Calculated properties

We ran a mean-field microkinetic model on r2SCAN+rVV10//rev-vdW-DF2 (worse than guessing on published processes) on thermal ALD of Cu on Cu(111) from Cu(P(CH3)3)Cp, then chd (doses: 10 Pa for 2 s then 100 Pa for 10 s, with 5 s purges, chd: 1,3-cyclohexadiene) (remark: this model missed its lab check; the precursor already loosens a ligand as it lands; the model has no sink for the precursor's carbon, so any that stays limits growth; self-limited growth) and found that its net Cu gain per ALD cycle at a substrate temperature of 300 °C is 3.3 atoms/nm² and its net Cu gain per ALD cycle at a substrate temperature of 400 °C is 4.8 atoms/nm².